Simulation summary

SrO₆Br₂ in C2/c; r2SCAN; mean Sr-site bond distance (CN = 10): 2.733 Å